According to DFT (r2SCAN), Ca5V2BiO10 (#1) has a magnetic moment per atom of 0.17 μ_B/atom. At the PW91 level, TiNb3Co4 (#123) shows a magnetic moment per atom of 0.77 μ_B/atom. At the DFT-PBEsol level, corundum V2O3 shows a magnetic moment per atom of 0.43 μ_B/atom. At the TPSS level, Co5PdGe2Si (#38) (P = 3 GPa) shows a magnetic moment per atom of 0.47 μ_B/atom. According to DFT-PBEsol, SrFe2ZrO6 (#123) has a magnetic moment per atom of 0.53 μ_B/atom. According to DFT-PBE, PtNi4 (#166) (under biaxial strain of +2% in the (0001) plane) has a magnetic moment per atom of 0.60 μ_B/atom. According to DFT-PBE, Ti3Cr2Al2C3 (R-3m) has a magnetic moment per atom of 0.01 μ_B/atom. According to PBE+D3(BJ), WMo2ReS8 (#156) has a magnetic moment per atom of 0.02 μ_B/atom. At the DFT-PBE level, Ca2FeSbO6 (#11) (P = 1.5 GPa) (remark: not the ground state) shows a magnetic moment per atom of 0.46 μ_B/atom. According to DFT-PBEsol, MnPtAs (#216) (lattice parameters set to MnPtSb values) has a magnetic moment per atom of 1.37 μ_B/atom. According to DFT (r2SCAN), a sheet of Sn2VSe6 has a magnetic moment per atom of 0.12 μ_B/atom. According to PBE+U, a two-dimensional crystal of CoCl2 has a magnetic moment per atom of 1.00 μ_B/atom. At the RPBE level, ordered MnGa0.5Al0.5 (#47) (↑↓↑↓ spin stacking of (010) planes) shows a magnetic moment per atom of 0.00 μ_B/atom. At the optB86b-vdW level, CoFe2O4 (#227) (P = 20 GPa) shows a magnetic moment per atom of 0.71 μ_B/atom. As measured, CoFe2O4 (inverse spinel, Fd-3m) at ambient pressure has a saturation moment per atom of 0.529 μB (extrapolated to 0 K). According to DFT-PBE, Ni4TiGeO8 (#216) has a magnetic moment per atom of 0.57 μ_B/atom. At the DFT (r2SCAN) level, Mn2Ni2Ta2O9 (P-3c1) shows a magnetic moment per atom of 0.00 μ_B/atom. At the DFT (LDA) level, MnPtNi2 (#47) (uniaxial strain ∥ [001]: +1%) shows a magnetic moment per atom of 1.16 μ_B/atom. According to DFT (r2SCAN), KNi2F7 (Cmmm) has a magnetic moment per atom of 0.00 μ_B/atom. At the DFT-PBEsol level, ordered Na0.5Li0.5Mn2S4 (#216) (P = 15 GPa) shows a magnetic moment per atom of 0.71 μ_B/atom. At the PBE+U level, BaNi2Nb2O9 (#36) shows a magnetic moment per atom of 0.14 μ_B/atom. At the DFT-PBE level, Sc3Co2Ga2P4 (#164) shows a magnetic moment per atom of 0.00 μ_B/atom. At the DFT-PBEsol level, WFe2Al (#225) (remark: not the ground state) shows a magnetic moment per atom of 0.22 μ_B/atom. According to PBE+U, GdZr2F11 (Ibam) has a magnetic moment per atom of 0.50 μ_B/atom. According to DFT-PBEsol, MnCo (#123) (-3% (110) biaxial strain, out-of-plane dimension fixed) has a magnetic moment per atom of 0.32 μ_B/atom. According to DFT-PBEsol, Ca2MoFeSi2 (#115) (P = 3 GPa) has a magnetic moment per atom of 0.38 μ_B/atom. According to DFT (r2SCAN), Ru2FeBi (Fm-3m) (on the lattice of Ru2FeSn) has a magnetic moment per atom of 1.17 μ_B/atom. At the DFT-PBEsol level, CuZnO2 (P3m1) (remark: doubtful) shows a magnetic moment per atom of 0.04 μ_B/atom. At the DFT (LDA) level, CoNiAl2 (Cmcm) (+2% biaxial strain in the (001) plane) shows a magnetic moment per atom of 0.00 μ_B/atom. At the DFT (r2SCAN) level, YCrSnO5 (#2) shows a magnetic moment per atom of 0.00 μ_B/atom. According to DFT-PBE, Cr2AlAs (#4) (under biaxial strain of +3% in the (100) plane) (remark: doubtful) has a magnetic moment per atom of 0.29 μ_B/atom. According to DFT (r2SCAN), ordered Sr0.5Ca0.5RuO3 (#121) (under biaxial strain of -0.8% in the (001) plane) has a magnetic moment per atom of 0.40 μ_B/atom. According to DFT-PBEsol, MnS (#166) (under biaxial strain of -2.4% in the (0001) plane) has a magnetic moment per atom of 0.00 μ_B/atom.